Calculated properties

Na2AgCaBr5 (space group Cmc21)
functional: r2SCAN+rVV10
conduction-band effective mass: 0.37 m_0

TlPbSbCl6 (space group P-31c)
functional: r2SCAN+rVV10
conduction-band effective mass: 0.73 m_0